Simulation summary

With RPBE, we obtain for Al diffusion in fcc Ir (bulk) (remark: the same calculation in r2SCAN missed its lab check) an Al_Ir–V_Ir pair migration barrier of 2.33 eV.